DFT results

crystal, system, functional, remark, result
"H-terminated Si(100)-(2×1), one H per surface dimer atom", "reaction Si-H* + Si2Cl6 → Si-Cl* + SiH(SiCl3)Cl2, simulation cell cross-section 1.18 nm²", ωB97M-V//r2SCAN+rVV10 with a CCSD(T) cluster correction, r2SCAN+rVV10 missed its lab check on barriers, TS energy relative to separated reactants 1.15 eV
bare Co(0001), "reaction MoCp2H2 → MoH(C5H5)2* + H* (MoCp2H2 = bis(cyclopentadienyl)dihydridomolybdenum), 0.84 nm² cell", r2SCAN+rVV10, this method missed its lab check on barriers, TS energy relative to separated reactants -1.77 eV
hydrogenated amorphous SiCN with 21 atomic percent hydrogen (simulated as Si46N32C26H28), "reaction Si-H + H2O → Si-OH + H2 of one molecule with one Si-H bond, lowest located in a site search for this bond type", rev-vdW-DF2 on r2SCAN+rVV10 geometries, "barely checked against measurements; the glass is a bond-switching model; this glass's gap and easiest reactions may be those of defects; probably about 0.2 eV too low, to judge by coupled cluster on molecules", energy of the transition state with respect to the separated reactants (free molecule and glass) 0.80 eV
"SiBCN glass (H atomic fraction 8%, model stoichiometry Si28B24N54C8H10)", "reaction B-N + NH3 → B-NH2 + H-N of one molecule with one B-N bond, typical-bond average, N = 3", rev-vdW-DF2 on r2SCAN+rVV10 geometries, "barely checked against measurements; the glass is a bond-switching model; this glass's gap and easiest reactions may be those of defects; probably about 0.2 eV too low, to judge by coupled cluster on molecules; at some sites the attacked bond doesn't fully break", energy of the transition state with respect to the separated reactants (free molecule and glass) 1.68 eV